When CoFeYSi₂ (I4̄m2) is calculated with r2SCAN, the unsigned quadrupole coupling constant (QCC) of Co is 15.8 MHz, the highest pure quadrupole resonance frequency of cobalt is 3.39 MHz, the electric field gradient Vzz at Si is 2.74 ×10²¹ V/m² and the silicon electric field gradient (EFG) asymmetry parameter is 0.37.

We ran r2SCAN on GaCu₃Ca₂ (P6₃/mmc) and found that its unsigned quadrupole coupling constant (QCC) of Cu is 14.9 MHz, its highest pure quadrupole resonance frequency of copper is 8.48 MHz, its electric field gradient Vzz at Ga is 2.31 ×10²¹ V/m², its gallium electric field gradient (EFG) asymmetry parameter is 0.00, its unsigned quadrupole coupling constant (QCC) of Ga is 9.57 MHz and its highest pure quadrupole resonance frequency of gallium is 4.78 MHz.

When SnCoLu (Pnma) is calculated with r2SCAN, the unsigned quadrupole coupling constant (QCC) of Co is 41.9 MHz, the highest pure quadrupole resonance frequency of cobalt is 8.64 MHz, the electric field gradient Vzz at Sn is 6.37 ×10²¹ V/m² and the tin electric field gradient (EFG) asymmetry parameter is 0.41.

We ran r2SCAN on Zn₃Pd₂Ce (P6/mmm) and found that its unsigned quadrupole coupling constant (QCC) of Zn is 15.9 MHz and its highest pure quadrupole resonance frequency of zinc is 4.33 MHz.

When TiIr2Pd (P4/mmm) is calculated with r2SCAN, the unsigned quadrupole coupling constant (QCC) of Pd is 23.3 MHz and the highest pure quadrupole resonance frequency of palladium is 6.99 MHz.

We ran r2SCAN on IrPdZnGa (P4mm) and found that its unsigned quadrupole coupling constant (QCC) of Zn is 3.31 MHz, its highest pure quadrupole resonance frequency of zinc is 0.992 MHz, its electric field gradient Vzz at Ga is -0.12 ×10²¹ V/m², its gallium electric field gradient (EFG) asymmetry parameter is 0.00, its unsigned quadrupole coupling constant (QCC) of Ga is 0.478 MHz and its highest pure quadrupole resonance frequency of gallium is 0.239 MHz.

We ran r2SCAN on Cu₂TiZrGe₄ (P4mm) and found that its unsigned quadrupole coupling constant (QCC) of Ti is 8.00 MHz, its highest pure quadrupole resonance frequency of titanium is 1.71 MHz, its electric field gradient Vzz at Cu is 1.02 ×10²¹ V/m², its copper electric field gradient (EFG) asymmetry parameter is 0.85, its unsigned quadrupole coupling constant (QCC) of Cu is 5.41 MHz and its highest pure quadrupole resonance frequency of copper is 3.01 MHz.

When AlNb (Cmmm) is calculated with r2SCAN, the unsigned quadrupole coupling constant (QCC) of Al is 10.2 MHz and the highest pure quadrupole resonance frequency of aluminum is 3.05 MHz.